First-principles data

* trigonal AgInSe2 (space group P3m1): DFT-PBEsol D(E) averaged from about 0.4 eV below to about 0.4 eV above EF 0.189 states/eV per atom
* rhombohedral CuGePSe (space group R3m), Sb-on-Se substitution (SbSe), 1 out of 13: DFT-r2SCAN D(E) averaged from about 0.4 eV below to about 0.4 eV above EF 0.210 states/eV per atom
* LiCo2O4 (space group Fd-3m): DFT-PBEsol D(E) averaged from about 0.4 eV below to about 0.4 eV above EF 0.763 states/eV per atom, DOS spin polarization near EF -56.09 %, maximum spin magnetic moment on a single atom 0.403 Bohr magnetons
* rhombohedral Be17Zr2 (space group R-3m), neutral Zr-site vacancy (VZr), 38-atom supercell: DFT-PBEsol D(E) averaged from about 0.4 eV below to about 0.4 eV above EF 0.181 states/eV per atom
* L10 AuCu, Li-on-Au substitution (LiAu), 1 out of 16: DFT-r2SCAN D(E) averaged from about 0.4 eV below to about 0.4 eV above EF 0.281 states/eV per atom
* ZnIn4Ga5 (space group P1), Cd substituting for Ga (site 1 of 5), 1 in 15: DFT-PBEsol D(E) averaged from about 0.4 eV below to about 0.4 eV above EF 0.394 states/eV per atom
* orthorhombic CaAuIn (space group Pnma), Pb-on-In substitution (PbIn), 12.5% Pb doping: r²SCAN+rVV10 D(E) averaged from about 0.4 eV below to about 0.4 eV above EF 0.431 states/eV per atom
* tetragonal Sr2Al7Si (space group P-4m2): r²SCAN+D4 D(E) averaged from about 0.4 eV below to about 0.4 eV above EF 0.266 states/eV per atom